{"compound": "4H-copper", "space_group": "#194", "system": "+1.5% uniaxial deformation along [11-20]", "method": "EAM (force field)", "lowest optical phonon at the zone centre (negative if imaginary) [cm⁻¹]": 74.01}
{"compound": "Ga2CO", "space_group": "#160", "method": "rSCAN", "density of states within about 0.2 eV of the Fermi level [states/eV per atom]": 0.115}
{"compound": "LiAgH2O2", "space_group": "#28", "system": "under an applied pressure of 6 GPa", "method": "DFT (PBE)", "mean electron effective mass [electron masses]": 0.62}
{"compound": "Mo3ReS4Se4", "space_group": "#156", "system": "(0001) biaxial strain, ε = -2.25%", "method": "r2SCAN+rVV10", "net magnetic moment [μB per atom]": 0.07}
{"compound": "Cd2AsCl", "space_group": "R3m", "method": "PET-OMAD-S (machine-learned potential)", "remark": "without LO-TO splitting", "highest zone-center phonon frequency [cm⁻¹]": 222}
{"compound": "TiSi3Ge4", "space_group": "#215", "method": "GFN1-xTB (tight binding)", "volume [Å³ per atom]": 23.9}
{"compound": "TiInN2", "space_group": "P4/mmm", "method": "DFT (LDA)", "density [g/cm³]": 7.293, "mean distance to the nearest neighbour [Å]": 2.188, "lattice constant a [Å]": 3.094, "lattice constant c [Å]": 4.535, "mean distance from the In site to its 6 nearest neighbours [Å]": 2.214}
{"compound": "Mo3WS8", "space_group": "Imm2", "method": "rev-vdW-DF2", "remark": "doubtful", "mean electron effective mass [electron masses]": 0.60}
{"compound": "tellurium", "space_group": "#221", "system": "-3% uniaxial deformation along [110]", "method": "rSCAN", "density of states within about 0.2 eV of the Fermi level [states/eV per atom]": 0.554, "mean Fermi velocity [10⁵ m/s]": 15.69, "uniaxial stress, positive in tension [GPa]": -0.544}
{"compound": "As4S3Te3", "space_group": "#12", "method": "PBE+D3(BJ)", "density [g/cm³]": 5.489, "mean distance to the nearest neighbour [Å]": 2.616, "lattice constant a [Å]": 18.65, "lattice constant b [Å]": 3.833, "lattice constant c [Å]": 6.623, "β of the conventional cell [°]": 95.69}
{"compound": "YSc4InN6", "space_group": "#8", "method": "DFT (r2SCAN)", "shortest distance from N to its first shell of neighbours [Å]": 2.208, "longest distance from N to its first shell of neighbours [Å]": 2.413}
{"compound": "AgAsSe2", "space_group": "#166", "system": "under an applied pressure of 0.5 GPa", "method": "DFT (PBE)", "density of states within about 0.2 eV of the Fermi level [states/eV per atom]": 0.104}
{"compound": "MnAu2", "space_group": "I4/mmm", "method": "AM05", "volume [Å³ per atom]": 15.9}
{"compound": "CaPbZr2O6", "space_group": "Amm2", "system": "at 8 GPa", "method": "HSE06@PBE", "calculated band gap [eV]": 4.16}
{"compound": "Ba2LaIrO6", "space_group": "R-3", "method": "MACE-MPA-0 (machine-learned potential)", "formation energy [eV per atom]": -2.45}
{"compound": "ScAlN2", "space_group": "#123", "system": "(100) biaxial strain, ε = +0.8%", "method": "PET-OMAD-S+D3(BJ) (machine-learned potential)", "energy relative to the unstrained cell [meV/atom]": 2.007, "mean in-plane stress, positive in tension [GPa]": 4.127}
{"compound": "Cd2HgZnS4", "space_group": "P3m1", "system": "-1.6% biaxial strain in the (0001) plane", "method": "PBE+D3(BJ)", "volume [Å³ per atom]": 23.7}
{"compound": "CdMg4S3Se2", "space_group": "#160", "method": "r2SCAN+rVV10", "hole mass (harmonic mean over directions) [m_e]": 0.669}
{"compound": "Ru2Co4NiPt", "space_group": "#10", "system": "(010) biaxial strain, ε = -3%", "method": "DFT (PBE)", "remark": "doubtful", "energy relative to the unstrained cell [meV/atom]": 28.71}
{"compound": "BaPbZr2O6", "space_group": "#25", "method": "SevenNet-0 (machine-learned potential)", "formation energy [eV per atom]": -2.86}
{"compound": "CoNi3Si8", "space_group": "#65", "method": "GFN1-xTB (tight binding)", "volume [Å³ per atom]": 14.5}
{"compound": "Ge7C", "space_group": "#215", "method": "SevenNet-l3i5 (machine-learned potential)", "remark": "without LO-TO splitting", "highest zone-center phonon frequency [cm⁻¹]": 504}
{"compound": "ScGaAl2N4", "space_group": "Cm", "system": "at 7.5 GPa", "method": "DFT (PBE)", "mean electron effective mass [electron masses]": 0.30}
{"compound": "Na2NiCl4", "space_group": "#141", "system": "(001) biaxial strain, ε = +1.5%", "method": "DFT (PBEsol)", "lattice constant a [Å]": 7.887, "lattice constant c [Å]": 10.25, "density [g/cm³]": 2.568, "mean distance to the nearest neighbour [Å]": 2.390, "shortest distance from Ni to its first shell of neighbours [Å]": 2.239, "longest distance from Ni to its first shell of neighbours [Å]": 2.239}